According to r2SCAN, interstitial Re (Reᵢ) in AlNTi₂ (space group P6₃/mmc) has a Re magnetic moment of 0 μ_B, a relaxation volume ΔV_rel of 13.1 Å^3, a d_min(Re-Al) of 2.33 Å and a d_min(Re-Ti) of 2.59 Å.
According to optB86b-vdW on r²SCAN geometries, diffusion of interstitial Re in Pd₂Si (palladium silicide) (space group P6̄2m) has a m_Re at the TS of 0 μ_B.
At the r2SCAN level, Re migration by the vacancy mechanism in V2AlC (space group P63/mmc) (on Al's site, paired with a vacancy of Al) shows a magnetic moment of Re in the lowest-energy state of 0 μ_B, a defect-induced volume change upon relaxation, lowest-energy state of -2.2 Å^3, a shortest Re-V distance in the lowest-energy state of 2.67 Å and a shortest Re-Al distance in the lowest-energy state of 2.78 Å.